Pb2CoI6 (space group C2/m) was studied in rVV10, where its largest spin moment on one atom equals 2.411 μB.
Within r²SCAN+D3(BJ), YSmO2Br2 (space group Imma) is found to have a largest spin moment on one atom of 4.863 μB.
thallium cobalt trichloride (TlCoCl3) (space group P63/mmc) (-2.4% biaxial strain in the (10-10) plane, other dimensions held) was studied in LDA+U, where its largest spin moment on one atom equals 2.531 μB.
AgFeI4 (space group I-4) was studied in TASK (remark: not the ground state), where its largest spin moment on one atom equals 3.872 μB.
RuPbTeO6 (space group P312) (at 2.5 GPa) was studied in HSE, where its largest spin moment on one atom equals 1.307 μB.
Cd3CoO4 (space group Pmmm) was studied in GGA-PBEsol, where its largest spin moment on one atom equals 2.490 μB.
Within HSE, RuLiF6 (space group P312) (-1.2% biaxial strain in the (0001) plane) is found to have a largest spin moment on one atom of 1.891 μB, an energy relative to the unstrained cell of 0.670 meV/atom and a mean in-plane stress, positive in tension of -0.795 GPa.
CrHgF6 (space group R-3) was studied in r²SCAN+rVV10, where its largest spin moment on one atom equals 1.718 μB.
Within DD-r²SCANH, SnNiF6 (space group R-3) (-1% uniaxial strain along [0001]) is found to have a largest spin moment on one atom of 1.860 μB.
Within GGA-PBEsol, Co2GeS4 (space group I-42m) (on the lattice of Mn2GeS4) is found to have a largest spin moment on one atom of 1.554 μB.
SnCu2GeO6 (space group Pmm2) was studied in LDA+U (remark: not the ground state), where its largest spin moment on one atom equals 0.661 μB.
Within HSE12s, 1T-VSe2 (space group P-3m1) (+1% uniaxial strain along [0001]) is found to have a largest spin moment on one atom of 1.792 μB.
Within HSE, CaReF6 (space group R-3) (+2% biaxial strain in the (11-20) plane, other dimensions held) is found to have a largest spin moment on one atom of 1.820 μB, an energy relative to the unstrained cell of 3.340 meV/atom and a mean in-plane stress, positive in tension of 1.996 GPa.
Within SCAN+rVV10, PtCoF6 (space group R-3) (at 3 GPa) is found to have a largest spin moment on one atom of 2.736 μB.
CdI2-type vanadium diiodide was studied in DFT-LDA, where its largest spin moment on one atom equals 2.483 μB.
Within HSE, Cu3SrO4 (space group Cmmm) (-1.5% uniaxial strain along [010], other dimensions held) (remark: doubtful) is found to have a largest spin moment on one atom of 0.648 μB.
Mg3Mn3Se4Te2 (space group P3m1) (+1% biaxial strain in the (0001) plane) was studied in r²SCAN (remark: not the ground state), where its largest spin moment on one atom equals 4.546 μB, its energy relative to the unstrained cell equals 1.372 meV/atom and its mean in-plane stress, positive in tension equals 0.777 GPa.
Within GGA-PBEsol, FeCaSrBaO5 (space group Imm2) (remark: doubtful: the k-mesh, or the interpolation on it, may be too coarse) is found to have a largest spin moment on one atom of 2.248 μB.
TiCrSn2O8 (space group Immm) was studied in HSE, where its largest spin moment on one atom equals 2.046 μB.
Within r²SCAN, TaTiO4 (space group I41md) is found to have a largest spin moment on one atom of 0.685 μB.
Within DFT-LDA, HgMnCl2 (space group C2/m) (+0.8% biaxial strain in the (010) plane) is found to have a largest spin moment on one atom of 4.224 μB.
Within DFT-LDA, NiRbAsF6 (space group P3) is found to have a largest spin moment on one atom of 1.645 μB.
Within B1WC, SnMn2CdO6 (space group R3) is found to have a largest spin moment on one atom of 4.446 μB.
cesium hexafluoroosmate(V) (CsOsF6) (space group R-3m) was studied in GGA-PBEsol, where its largest spin moment on one atom equals 1.587 μB.